First-principles data

Within r2SCAN+rVV10, the ligand transfer F* + Si(CH3)4 → CH3* + SiF(CH3)3, which hands CH3 to a top Si atom (originally bonded to 3 O and 1 F) on amorphous SiO₂ with 4.1×10¹⁴ F atoms/cm² (1.45 nm² cell) (remark: one patch of a glass that a learned potential made) is found to have a C-Si distance at the transition state (a bond that the reaction forms) of 1.99 Å, a Si-F distance at the transition state (a bond that the reaction forms) of 2.19 Å, a Si-C distance at the transition state (a bond that the reaction breaks) of 2.25 Å, a F-Si distance at the transition state (a bond that the reaction breaks) of 1.75 Å and a lower bound on the transition state's imaginary frequency of 183 cm-1.